Computed values

HSE06+D3 gives orthorhombic I a high-frequency dielectric constant of 8.46.
PBE0 gives 2-MnP4 in P-1 (on the r2SCAN structure) a calculated electronic band gap of 2.24 eV. Experimentally, MnP4 (monoclinic 8-layer (8L), C2/c) has a band gap of 0.28 eV (single crystal, thermal gap, twice the resistivity activation energy, resistivity vs temperature).
DFT-PBEsol predicts that antifluorite Mg2Ge in Fm-3m has an a-axis lattice constant of 6.362 angstrom. In experiments on Mg2Ge (Fm-3m), a = 6.39 Å.
HSE06+D3 gives LaTe3 in Cmcm, no. 63 a cell volume per atom of 30.0 Å³ per atom.